Calculated properties

Formula  Space group  Theory  Lowest optical phonon at the zone centre (negative if imaginary) [cm⁻¹]
GaNbO4  I41md  PBEsol  36.88
ScAuAgGa  F-43m  PET-OMAD-S (machine-learned potential)  85.00
Ag7Cu  Cmmm  EAM (force field)  64.95
Ti4FeNi  Cmmm  PET-OMat-S (machine-learned potential)  148.1
Sr2MgZn  R3m  SevenNet-0 (machine-learned potential)  63.85
Ta2RuCoSi2  R-3m  PBEsol  126.9
HfFeIrGa  F-43m  PBEsol  181.4
Mn3Co  Fm-3m  MEAM (force field)  167.0
In4AlN5  I-4m2  PBEsol  81.89
V2WSi2  P4/mbm  PET-OMAD-S (machine-learned potential)  91.80
BaMgAg  P4/nmm  PBEsol  54.71
ScHfTe4  P2/m  rVV10  65.87
CdHg4Se2Te3  R3m  Stillinger-Weber (force field)  23.90
GdCuO3  Pnma  r2SCAN  76.84
ScRu2P2  I4/mmm  PBEsol  117.8
CaMg2Rh  Pnma  PET-MAD-S 1.6 (machine-learned potential)  75.04
NiAgSe3  C2/m  PBEsol  54.88
WMoSSe3  Pm  PET-MAD-S 1.6+D3(BJ) (machine-learned potential)  21.31
ZrCr2Al4  I4/mmm  PBEsol  147.7
Ac2S2Te  P-3m1  PBEsol  61.47
CaZn3Ge2  C2/m  PET-OMAD-S (machine-learned potential)  46.44
Co2Ni3As2  Ibam  PBEsol  10.43
WIrCo2  Cmcm  MACE-MPA-0 (machine-learned potential)  96.71
ScAl2Si  I-4m2  PBEsol  141.2
In3Al2P4Sb  R3m  PBEsol  38.05
Fr3OI  P63/mmc  PET-MAD-S 1.6 (machine-learned potential)  16.61
BaSiTe3  P-1  MACE-MPA-0+D3(BJ) (machine-learned potential)  22.47
RhAu8  I4/mmm  PET-OMat-S (machine-learned potential)  63.87
Hf2VS4Se2  C2/m  rVV10  47.27
CaScB4  P6/mmm  PET-OMAD-S (machine-learned potential)  185.7
Ge2SbTe4  C2/m  PET-OMat-S (machine-learned potential)  32.19
ZrTi4Co  P4/mmm  MACE-MPA-0 (machine-learned potential)  77.48